Calculated properties

## BH3(ads) on N(CH3)2-precovered Mo(110) with a N(CH3)2 areal density of 2.7 × 10^14 cm⁻², slab cell with a surface area of 1.12 nm²
r2SCAN+rVV10//rev-vdW-DF2 results
remark: the same calculation in rev-vdW-DF2 missed its lab check on clean surfaces
E_ads (negative if bound): -3.25 eV
weakening of adsorption relative to the clean surface (positive if weaker): -0.07 eV